Computed values

* MgCd3Te4 in P-43m, interstitial B: r2SCAN+rVV10 (remark: with the framework broken) binding energy of one added B atom -4.39 eV
* Sc₄Rh₇Ge₆ in Im3̄m, #229, (211) face: r2SCAN work function 4.17 eV
* Ag₄SbSe₅ in I4/m, #87: r2SCAN magnetic moment 0.00 μB per atom
* Tm2Mo2C3 in C2/m: r2SCAN formation energy -0.51 eV per atom